First-principles data

CrBrCl (space group I41md)
functional: r2SCAN+U
theoretical density: 3.53 g/cm³
energy relative to the most stable decomposition products: 6 meV per atom

LiIrCdH<sub>6</sub> (space group #216)
functional: DFT-r2SCAN
theoretical density: 6.75 g/cm³
E<sub>coh</sub>: 2.92 eV per atom

Ba2LuUO6 (space group P21/c)
functional: DFT-PBE
largest local moment: 0.85 Bohr magnetons
net magnetization: 0.07 T
ferromagnetic stabilization energy relative to the lowest competing magnetic order: 0.0 meV per magnetic atom

BaHgSn (space group P63/mmc), compare: mixture
functional: RPBE
electronic band gap from the Hammer–Hansen–Nørskov (RPBE) functional: 0.00 eV

NiScO<sub>3</sub> (space group #12)
functional: r2SCAN+U
average volume per atom: 12 Å³/atom

Li2MgB2F2 (space group R3m)
functional: DFT-PBE
formation energy: -1.6 eV per atom

AuAsSe (space group #14)
functional: r2SCAN+rVV10
theoretical density: 8.13 g/cm³
energy relative to the most stable decomposition products: -10 meV per atom
E<sub>coh</sub>: 3.28 eV per atom

Ta<sub>2</sub>Se (space group #129)
functional: rev-vdW-DF2
net spin moment: 0.0 μ_B/atom